DFT results

- Fe₂Co₅Ni₅ (C2/m), neutral Ni_Co defect (next to 5 Co, 2 Fe and 5 Ni), 36-atom cell: PBEsol electronic density of states near the Fermi level (within about 0.4 eV) 1.049 states/eV per atom, spin polarization ratio near the Fermi energy -56.31 %, net spin magnetisation per cell 48.77 μ_B, maximum atom-resolved spin moment 2.691 μ_B